DFT (r2SCAN) gives the (0001) surface of Mg3Ir in P63cm (ending in 3 Mg over 2 Mg) a work function φ of 3.3 eV. hybrid DFT (HSE06) gives a carbon-on-sulfur substitution (C(S)) in tungstenite (WS2) in P6_3/mmc, #194 a total magnetization for charge state q = 0 of 0 μ_B, a total magnetization for charge state q = -1 of 1 μ_B and a total magnetization for charge state q = -2 of 0 μ_B. hybrid DFT (HSE06) gives the (010) surface plane of double perovskite Ca2CrSbO6 (terminated by 2 O over Ca, from the bulk band edges) an ionization energy of 6.9 eV. r2SCAN with HSE06 band edges predicts that a tin antisite on the strontium site (Sn(Sr)) in tetragonal SrSnO3 (remark: further charges may be stable) has a trap level E_t − E_v (0/2+) of 2.22 eV and a trap depth E_c − E_t (0/2+) of 1.26 eV. hybrid DFT (HSE06) predicts that a random substitutional alloy of Y0.25Sc0.75VO4 in I4_1/a, #88 has a theoretical band gap with SOC of 4.06 eV and a theoretical band gap bowing parameter of 0.11 eV. DFT (r2SCAN) predicts that the (001) surface plane of orthorhombic Rh2Sn in Pnma, #62 (terminated by Rh over Sn) has a surface energy σ of 1.6 J/m^2. DD-RSH-CAM gives interstitial H in BaZr2F10 in C2/c a trap level E_t − E_v (-/+) of 8.94 eV and a trap depth E_c − E_t (-/+) of 3.33 eV. DFT (r2SCAN) predicts that the (111) surface plane of ZnSc2Se4 spinel (terminated by half a plane of Sc over Zn, from the bulk band edges) has an ionization energy of 4.7 eV. DFT (r2SCAN) predicts that the (100) surface of SrCuV2O7 in Pnma (ending in Sr over 2 O, from the bulk band edges) has an ionization energy of 4.9 eV. hybrid DFT (HSE06) predicts that the (001) surface of YScN2 in P4/mmm (ending in YN over ScN, from the bulk band edges) has an electron affinity of 2.0 eV. hybrid DFT (HSE06) gives a zirconium-on-hafnium substitution (Zr(Hf)) in monoclinic HfO2 in P2_1/c, #14 a trap level E_t − E_v (-/0) of 5.58 eV and a trap depth E_c − E_t (-/0) of 0.11 eV. r2SCAN+rVV10 predicts that CeAg2I8 in C2/m has a theoretical bandgap in the monolayer limit of 0.69 eV, a theoretical lowest single-layer direct bandgap of 0.70 eV and a theoretical monolayer band gap with spin-orbit coupling of 0.53 eV. DD-RSH-CAM gives a silicon-on-gallium substitution (Si(Ga)) in rhombohedral CdGa4As4Se in R3m, #160 (site 3a at 0 0 0.4) a trap level E_t − E_v (0/+) of 1.29 eV and a trap depth E_c − E_t (0/+) of 0.00 eV. DFT (r2SCAN) gives the (101) surface plane of tetragonal Pd5AgP in P4/mmm, #123 (terminated by half a plane of Pd over Pd and Pd) a work function φ of 4.5 eV. r2SCAN with HSE06 band edges predicts that hydrogen at an interstitial site (H(i)) in kesterite Cu2ZnGeS4 in I-4, #82 (in the growth that favours it most) has a defect formation energy at mid-gap of 1.86 eV. hybrid DFT (HSE06) predicts that a vacancy–antimony defect pair (V(Ge)–Sb(Ge)) in rutile GeO2 in P4_2/mnm, #136 (remark: the host may rearrange around Sb_Ge–v_Ge(+1); v_Ge(0) can rearrange into a lower defect; the host may rearrange around v_Ge(0); v_Ge can rearrange into a lower defect) has a binding energy for Sb(Ge)^+ + V(Ge)^0 → (Sb(Ge)–V(Ge))^+ (isolated defects minus complex) of 0.66 eV.